[DFT-PBEsol] Cu3Ni4Co (Cmm2): volume = 10.7 Å3/atom
[BEEF-vdW] Ni2PdPt2Fe2 (C2/m), uniaxial strain ∥ [001]: +1%: density of states within about 0.2 eV of the Fermi energy = 0.847 states/eV per atom, degree of spin polarisation around EF = -60.89 %, largest on-site spin moment = 2.881 μB
[DFT-PBEsol] stannite-type SnHgCu2Te4: volume = 29.5 Å3/atom
[PET-OMat-S (machine-learned potential)] Fe2CoMn3Ni2 (R3m): K0 = 75 GPa
[PET-OMAD-S (machine-learned potential)] Ti2S3 (R-3), +3% uniaxial strain along [11-20], other dimensions held: total energy per atom referenced to zero strain = 6.640 meV per atom, uniaxial normal stress (compression negative) = 4.157 GPa
[DFT-PBEsol] Al4N2AsSb (P3m1), pressurized to 10 GPa: density of states within about 0.2 eV of the Fermi energy = 0.254 states/eV per atom
[DFT-PBEsol] Au3Li2Ce (P4/mmm) (remark: without LO-TO splitting): top zone-centre optical mode = 396 cm-1
[DFT-HSE06] CdZnCs4Sb2H2 (Pm), uniaxial strain ∥ [001]: -1%: distance from Cd to its farthest first-shell neighbor = 1.872 angstrom
[DFT-HSE06] Ga4NP2Sb (Pm) (remark: doubtful: it includes the strain energy of another functional's geometry): formation energy per atom = -0.15 eV/atom
[BEEF-vdW] Ag4NiPt5 (P4/mmm): density of states within about 0.2 eV of the Fermi energy = 0.742 states/eV per atom, degree of spin polarisation around EF = -25.27 %, largest on-site spin moment = 0.868 μB
[GW (G0W0@r²SCAN)] Pb5CdS3Te3 (P3m1): calculated band gap Eg = 0.74 eV
[r²SCAN+rVV10] SrGe2I6 (C2/m), +2% biaxial strain in the (001) plane: total energy per atom referenced to zero strain = 2.211 meV per atom, average of the two in-plane principal stresses (tension taken as positive) = 0.480 GPa